P on W's site in 2H-WS2 (P63/mmc) was studied in HSE06, where its shortest P–S bond length, q = 0 equals 2.24 Å, its distance of the P atom from the lattice site, charge 0 equals 0.58 Å, its shortest P–S bond length, q = -1 equals 2.25 Å and its distance of the P atom from the lattice site, charge -1 equals 0.58 Å.
A phosphorus interstitial defect in 1T-HfS2 (P-3m1) was studied in DD-RSH-CAM, where its shortest P–S bond length, q = -1 equals 2.09 Å.